Calculated properties

niobium trialuminide (NbAl<sub>3</sub>) [I4/mmm] (D0₂₂ structure, compressive loading in the [001] direction, remaining stresses relaxed) was studied in RPBE, where its σ<sub>true</sub> (compression positive) at compressive strain ε = 12% equals 31.4 GPa, its σ<sub>true</sub> (compression positive) at compressive strain ε = 14% equals 32.6 GPa, its σ<sub>true</sub> (compression positive) at compressive strain ε = 15% equals 32.2 GPa and its σ<sub>true</sub> (compression positive) at compressive strain ε = 16% equals 31.3 GPa.